According to r2SCAN+rVV10, niobium tetraiodide (Cmc21) has a cell volume per atom of 36.4 A^3/atom.